DFT results

isolated slab of 6 cation layers cleaved from bulk rutile GeO₂ (P42/mnm) along the (110) plane, 2×1 supercell, non-passivated, 2 Sc_Ge and 1 V_O in each 36 Å² cell, dopants placed in the outermost cation layer by PBEsol on r2SCAN+rVV10 geometries (remark: not checked against measurements) -> solution energy (taking up bixbyite Sc2O3 and giving off rutile GeO2) 0.206 eV per Sc, change in vacuum-level discontinuity on dopant incorporation (surface near the dopants minus remote surface) -0.88 eV